Calculations on Ti5Co7 [P-3m1] with r²SCAN (remark: doubtful) yield a bulk modulus of 156 GPa.